DFT results

At the harmonic transition-state theory on optB88-vdW//rev-vdW-DF2 level, bond cleavage in CH$_{3}$CH$_{2}$OH* to yield CH$_{2}$CH$_{2}$OH* and H* on Ir(111) with an acetylacetonate adlayer of 3.1 ligands nm⁻² (1.61 nm² cell, acac: acetylacetonate) (remark: the same calculation in rev-vdW-DF2 missed its lab check on clean surfaces' barriers; the layer has a lower arrangement that the search missed; the layer rearranges into a higher form than its reference, and a lower one may exist; the search may have missed a lower arrangement of the layer) shows a log10 k$_{fwd}$ (s⁻¹) at 200 °C of 0.8, a log10 k$_{fwd}$ (s⁻¹) at 300 °C of 2.8, a log10 k$_{fwd}$ (s⁻¹) at 400 °C of 4.2 and a log10 of the probability of reaction per impinging gas molecule at 300 °C, provided the layer does not block it of -11.6.